DFT results

According to SCAN, Ga2AlPAs2 (space group P3m1) has a calculated band gap of 1.14 eV.